Crystal & System & Method & H-H distance (new bond in the first product) [Å] & H-H Mayer bond order (new bond in the first product) & Si-O distance (new bond in the second product) [Å] & Si-O Mayer bond order (new bond in the second product) & Hirshfeld charge on the Si at the reaction site in the second product [e] \\
\hline
gas-phase reaction CH3CH2OH + SiH(OSiH3)3 → H2 + Si(OSiH3)3(OCH2CH3) & second reactant: a molecular model of a hydride; surface modeled: silica & ωB97X-D3(BJ) & 0.76 & 1.00 & 1.63 & 1.22 & 0.60 \\